First-principles data

r²SCAN run on amorphous InGaZnO4 (cooled at 3 K/ps), Zn atom (neighbours O at 1.91, 1.95 and 1.98 Å; nearest metal In at 2.95 Å; 2.08 Å from the defect) at an O vacancy (charge +1; the missing O was bonded to 1 Ga and 3 Zn; nearest metals Ga at 1.8 Å, Zn at 2.1 Å, Zn at 2.9 Å, Zn at 3.1 Å and Ga at 3.3 Å) (remark: a learned potential made the glass; it may ionize in a larger cell; this form is never the stable one in HSE06) finished: local s spin magnetization inside the PAW sphere = 0.009 electrons, p contribution to the atom's net spin in its projector augmented-wave (PAW) sphere = 0.010 electrons, local d spin magnetization in the PAW sphere = 0.008 electrons
rev-vdW-DF2 run on reaction cyclo[CH(SiI2)CHCHCHCH]* → cyclo[CH(SiI)CHCHCHCH]* + I* on Si-terminated TiSi(210) (axes b < c < a) (remark: this method missed its lab check) finished: transition-state energy relative to the adsorbed reactant = 0.01 eV
PBEsol run on wz-Al₀.₇₅Sc₀.₂₅N:Ca,Ti with 8.33% Ca and 8.33% Ti as percentages of all cation sites, stress-free, one quasi-random Al28Sc12Ti4Ca4N48 cell (remark: not checked against measurements) finished: a-axis lattice constant = 3.311 Å, c lattice parameter = 4.985 Å
PBEsol on rescaled r2SCAN geometries (VASP) run on GaAs (space group F-43m), P on As's site at the coherent twin boundary on (111), a rotation twin, charge 0, relative to its site in the bulk (remark: not checked against measurements) finished: relative energy of the site with local hexagonal stacking 1.2 Å from the fault midplane on the cation-face side = 0.006 eV, relative energy of the site in a cubic-stacked layer 2.1 Å from the fault centre towards the anion-terminated face = -0.001 eV, site energy ΔE in a cubic stacking environment, 4.5 Å from the centre of the planar defect towards the cation-terminated face = -0.001 eV
r2SCAN + one-dimensional multiphonon theory with HSE06 coupling run on wurtzite AlN, Cᵢ, net spin 1 μB at charge +1 and 2 μB at charge 0 (remark: the spin is unsure; from an extrapolated curve; depends on where the coupling is taken; such values missed their lab check badly, and real capture can be far faster) finished: hole capture cross section by direct multiphonon emission at 300 K for the defect in charge state 0 = 3.4e-19 cm²
r²SCAN run on sulfur substituted on the Cu sublattice at the symmetric (101)[010] tilt grain boundary in θ-CuAl₂, 1.08 solute atoms per nm² (remark: a lower structure of the clean boundary exists) finished: minimum S-Al internuclear distance = 2.29 Å, minimum S-Cu internuclear distance = 2.87 Å, additional expansion perpendicular to the boundary plane vs. the clean boundary = 0.12 Å
optB86b-vdW run on 5-layer stack of WSe2 in AbA BcB CaC BcB CaC stacking, sites lettered from the bottom, anions in capitals (remark: not checked against measurements) finished: in-plane lattice constant held at the single-layer value = 3.297 Å, E_b per interface = 24.83 meV/Å^2, electrostatic potential step Δφ across the slab (vacuum above minus below) = -101.7 mV, vertical 2D polarization (up is positive) = -0.900 pC/m
HSE06 on r2SCAN geometries run on a-InGaZnO (In:Ga:Zn = 1:3:2), Ga atom (bonded to 4 O; 3.46 Å from the defect) at interstitial H (charge +1; as a hydroxyl; nearest metals Ga at 2.4 Å, Ga at 2.5 Å, Ga at 2.5 Å, Ga at 2.7 Å and In at 3.2 Å) (remark: such values missed their lab check; a learned potential made the glass) finished: ⁷¹Ga quadrupole coupling constant (C_Q) = 15.5 MHz
scalar-relativistic MP2 run on an isolated pair of neutral N and Cd atoms, lowest electronic state found, head-on collision, by centre-of-mass energy (remark: not checked against measurements) finished: apsis of the collision at 1 eV = 1.892 Å, apsis of the collision at 3 eV = 1.599 Å, apsis of the collision at 10 eV = 1.358 Å, apsis of the collision at 30 eV = 1.118 Å, apsis of the collision at 100 eV = 0.856 Å, apsis of the collision at 300 eV = 0.645 Å
r2SCAN on HSE06 geometries run on wurtzite ZnO (space group P63mc), N on O's site next to a vacancy of Zn, charge +1, spin 1, about C1 symmetry, nucleus: Zn with 3 O at 1.92 to 1.94 Å and 1 N at 2.16 Å, 2.16 Å from the atom with the most spin finished: ⁶⁷Zn quadrupolar coupling constant C_Q = 30.9 MHz, net unpaired spin inside the atomic Voronoi polyhedron = 0.057 electrons
collision-limit rate theory on PW6B95-D3(BJ)//ωB97X-D3(BJ) run on gas-phase ligand exchange between TiCl₄ and AlH(CH₃)₂ to form TiHCl₃ and Al(CH₃)₂Cl (remark: not checked against measurements; no saddle was found, and the real rate may be far lower) finished: upper bound on log10 k_HPL at 100 °C (k in cm³/molecule/s) = -9.6, upper bound on log10 k_HPL at 200 °C (k in cm³/molecule/s) = -9.5, upper bound on log10 k_HPL at 300 °C (k in cm³/molecule/s) = -9.5, upper bound on log10 k_HPL at 400 °C (k in cm³/molecule/s) = -9.4
RPBE at r2SCAN's lattice run on monoclinic ZrO₂ (space group No. 14), nearest-neighbor Sr(Zr)–Hᵢ pair, charge -1, C1 symmetry, local vibrational mode: the highest of 2, mainly a stretch of O-H (remark: the structure may be metastable in r2SCAN; rough, as the stretch pulls hard on its neighbours) finished: ν_harm = 3290 cm⁻¹
rev-vdW-DF2 run on transition state for diffusion of O into the Si-terminated C54-TiSi2(111) surface, axes a < b < c, 1.5 O atoms/nm², between its most stable site up to 2.15 Å deep and that 2.15 to 4.3 Å deep (remark: the clean surface is partly reconstructed) finished: maximum displacement of the host atoms = 0.52 Å, host strain energy E_strain = 1.27 eV
r2SCAN-D4//ωB97X-D3(BJ) run on reactant complex of the gas-phase ligand exchange Pt(acac)2 + AlH3 → PtH(acac) + AlH2(acac), singlet; acac: acetylacetonate (remark: not checked against measurements) finished: relative enthalpy ΔH at 298 K (isolated reactants taken as zero) = -79.3 kJ mol⁻¹
a collision-limit estimate on r2SCAN-D4//PBE0-D3(BJ) run on gas-phase reaction RhCp(CO)(NCMe) → RhCp(CO) + MeCN, NCMe: acetonitrile (remark: not checked against measurements; the program warned about an electronic state; a ground state's spin is unsure) finished: log10 of an upper bound on the high-pressure rate constant in s⁻¹ at 200 °C = 1.6, log10 of an upper bound on the high-pressure rate constant in s⁻¹ at 300 °C = 4.4, log10 of an upper bound on the high-pressure rate constant in s⁻¹ at 400 °C = 6.4
LAK on r2SCAN geometries run on a-InGaZnO (In:Ga:Zn = 10:1:1), In atom (bonded to 6 O; 2.56 Å from the defect) at interstitial H (charge -1; as a hydroxyl; nearest metals In at 2.6 Å, Zn at 2.6 Å, In at 2.7 Å, In at 2.8 Å and Zn at 2.9 Å) (remark: such values missed their lab check, which had only other elements; a learned potential made the glass; it may ionize in a larger cell; metals trap two of the electrons, and in HSE06 such forms are almost never as stable as charge +1) finished: C_Q(¹¹⁵In) = 137 MHz
r²SCAN run on β-Si₃N₄, Os(Si), net spin 1 μB at charge +1 and 0 μB at charge 0 (remark: such barriers missed their lab check, and real ones can be far lower) finished: classical hole capture barrier at charge 0 from the configuration coordinate diagram = 0.09 eV, Marcus activation energy for hole capture by the defect in charge state 0 = 0.08 eV
PBEsol run on C (space group Fd-3m), Cd on C's site, charge -2 (remark: from a small supercell, whose images affect the defect strongly) finished: Cd–C interatomic distance (4 closest C neighbours) = 1.90 Å, spring constant along the Cd–C axis for each of the 4 nearest C atoms = 26.9 eV/Å²
LDA run on polar orthorhombic (Pca21) Hf0.5Zr0.5O2 with Ca on 3.12% of the cation sites and compensating vacancies on 1.56% of the O sites, (111) film at -1% biaxial strain, one quasi-random Zr16Hf15CaO63 cell, uniform polarization reversal with oxygen crossing the cation planes, through Pbcm (remark: not checked against measurements) finished: ΔE_sw (switching barrier) = 147.8 meV per formula unit, total energy change on polarization reversal with the dopant configuration frozen = 0.9 meV per formula unit, P_sp (half the switching charge along c) = 65.0 μC cm⁻²
rev-vdW-DF2 run on C_Co in CoSi(100) (Co/Si-terminated, site depth 4.3 Å), C relaxes off the site (remark: run without spin, though it may be magnetic) finished: C height above the topmost atoms of the clean surface = -3.83 Å, deviation of the carbon atom from the regular lattice position = 1.17 Å, shortest d(C–Co) = 1.88 Å, shortest d(C–Si) = 1.91 Å, Bader net atomic charge Q(C) = -1.82 e, maximum displacement of the host atoms = 0.33 Å
LAK on r2SCAN geometries run on Ge-site-doped SiGe (F-43m) with 7.3×10²⁰ Ga atoms per cm³ (3.12% of that sublattice), ordered alloy, periodic array of neutral dopants, at the undoped r2SCAN lattice, no spin-orbit coupling (remark: the same calculation in HSE06 missed its lab check) finished: optical effective mass of the undoped host at the same hole concentration in the rigid-band approximation = 0.334 m_0, rigid-band unscreened plasma energy of the pristine host at equal hole density = 1.74 eV
B2GP-PLYP-D3(BJ)//ωB97X-D3(BJ) run on gas-phase dissociative ionization e⁻ + Al(SiMe3)Cl2 → Al(SiMe3)Cl⁺ (rearranged) + Cl + 2 e⁻ (remark: not checked against measurements) finished: thermodynamic threshold energy at 0 K = 10.88 eV
HSE06 ΔSCF on r2SCAN+rVV10 geometries run on fluorinated bixbyite In₂O₃(111) with a surface F density of 10.1 × 10¹⁴ cm⁻², surface In atom (bonded to 2 F and 4 O; 2.1 Å below the surface's top heavy atom; one of 7 alike) (remark: its lab check passed, but had no case like this; one of several forms of this termination; its calibration, in a metal, may not carry over) finished: In 3d5/2 XPS binding energy on the vacuum scale with single-line experimental calibration = 451.28 eV
HSE06 on r2SCAN geometries run on a-InGaZnO (In:Ga:Zn = 2:2:1), Ga atom (bonded to 4 O; 2.29 Å from the defect) at interstitial H (charge -1; as a hydroxyl; nearest metals Ga at 2.3 Å, In at 2.6 Å, In at 2.7 Å, Ga at 2.7 Å and In at 2.9 Å) (remark: such values missed their lab check; a learned potential made the glass; the structure isn't a minimum in HSE06; metals trap two of the electrons, and in HSE06 such forms are almost never as stable as charge +1) finished: ⁷¹Ga quadrupole coupling constant (C_Q) = -9.0 MHz